{"compound": "vacancy-ordered double perovskite Cs2PtBr6", "method": "r²SCAN+rVV10", "gap slope with pressure [meV/GPa]": -136, "calculated gap slope with log volume [eV]": 2.12, "calculated least direct gap slope with log volume [eV]": 2.05, "hydrostatic bulk modulus [GPa]": 15.6}